DFT results

compound; space group; method; lowest ω_opt(Γ) (< 0 if imaginary) [cm⁻¹]
BaLaPt2Zn2; P-3m1; DFT-HSE06; 55.49